Calculated properties

TiZr3N4 [R-3m, rhombohedral], zirconium-site scandium (ScZr) (site 2 of 2), 1 out of 12
functional: PET-OMat-S (machine-learned potential)
substitutional energy: -0.6 eV

Zn3MgS3Se [R3m, rhombohedral], zinc-site indium (InZn) (next to 4 S), 1 out of 12
functional: MS2
remark: doubtful: the moment doesn't fit the electron count, so bands are partly filled on this k-mesh
M_tot per cell: 0.712 μ_B
largest local magnetic moment (spin contribution): 0.211 μ_B

Fe4Co [I4/mmm], (001) surface, 21.1 Å film
functional: DFT-PBEsol
largest local magnetic moment (spin contribution): 2.883 μ_B

Cd2MgTe3 [P3m1, trigonal], (11-20) slab, film 7.0 angstroms in thickness
functional: MACE-MPA-0 (machine-learned potential)
specific surface energy: 0.2 J m⁻²

α-As, neutral interstitial boron atom (B(i)), 32-atom simulation cell
functional: PBE+D3(BJ)
largest atomic shift in the host crystal: 1.028 Å

PdSeS [P21/c], neutral S-on-Se antisite, 24-atom cell, from the pure elements
functional: DFT (LDA)
remark: doubtful: it includes the strain energy of another functional's geometry
E_form: -0.4 eV

Mo2S3Te [Cm, monoclinic], ultrathin sheet, 2L
functional: PBE+D3(BJ)
cleavage energy: 0.6 J m⁻²

W3MoO8 [P-6m2, hexagonal]
functional: PET-OMAD-S+D3(BJ) (machine-learned potential)
remark: doubtful: the cell and its end members may not have kept one structure
mixing energy relative to WO2 and MoO2 in the P63/mmc structure: 0.183 meV/atom

TiPdSi2 [P21/m], (010) surface, 3.5 Å film
functional: DFT-PBEsol
work function Φ: 4.6 eV

Pt2Si3 [P6_3/mmc, hexagonal]
functional: DFT-PBEsol
atomic volume: 16 Å³ per atom

NiFe2O3 [I4/mmm, tetragonal], (001) slab, film 19.5 angstroms in thickness
functional: PET-OMat-S (machine-learned potential)
specific surface energy: 0.6 J m⁻²

In2GaAl3P3As3 [Cm], (010) surface, 6.1 Å film
functional: DFT-HSE06
computed band gap: 1.2 eV

GaInO3 [R32, rhombohedral]
functional: DFT (LDA)
electron effective mass: 0.16 m_e

2H-WS2 [P63/mmc], sheet, 3 layers
functional: rev-vdW-DF2
average nearest-neighbor distance: 2.416 Å
vertical distance between the top and bottom atoms: 15.58 Å
average layer-to-layer distance: 6.214 Å

half-Heusler YNiBi [F-43m], (110) surface, 9.0 Å film
functional: DFT-PBEsol
EA: 3.2 eV

ZnAuHf4 [C2/m, monoclinic], (100) slab, film 22.7 angstroms in thickness
functional: DFT-PBEsol
work function Φ: 4.1 eV

Ag2Ti2SiGe [Pmn21], neutral Ti vacancy (7-fold site), 24-atom cell
functional: DFT-PBEsol
density of states N(E) averaged over approximately EF ± 0.4 eV: 0.659 states/eV per atom

Ru [Fm-3m]
functional: DFT-PBE
ν_VRH: 0.256
speed of sound (longitudinal, polycrystalline): 6.748 km s⁻¹
polycrystalline transverse sound velocity: 3.865 km s⁻¹
Debye temperature (elastic): 530.7 K
experimental value: Ru (hcp, P63/mmc): Poisson's ratio = 0.251, longitudinal speed of sound = 6530 m/s (293 K), transverse speed of sound = 3740 m/s; Ru (hexagonal, P63/mmc): Debye temperature = 600 K

NiTi2HfSi4 [Pm, monoclinic]
functional: DFT (LDA)
atomic volume: 14 Å³ per atom

BiSb [R3m, rhombohedral], (11-20) slab, film 9.0 angstroms in thickness
functional: DFT-PBE
computed band gap: 0.2 eV

TiZr2HfO8 [I-4, tetragonal]
functional: PET-OMAD-S (machine-learned potential)
remark: doubtful: the cell and its end members may not have kept one structure
mixing energy relative to HfZr3O8 and HfTi3O8 in the I-42m structure: -22.85 meV/atom

WMoTe4 [C2/m, monoclinic], ultrathin sheet, 1-layer slab
functional: rVV10
computed smallest direct gap: 1.022 eV

Mo3WN4 [Cm, monoclinic], tungsten-site tin (SnW) (site 1 of 2), 1 out of 4
functional: PW91
density of states N(E) averaged over approximately EF ± 0.4 eV: 0.387 states/eV per atom

bunsenite (NiO)
functional: DFT-PBE
remark: doubtful
density of states N(E) averaged over approximately EF ± 0.4 eV: 1.000 states/eV per atom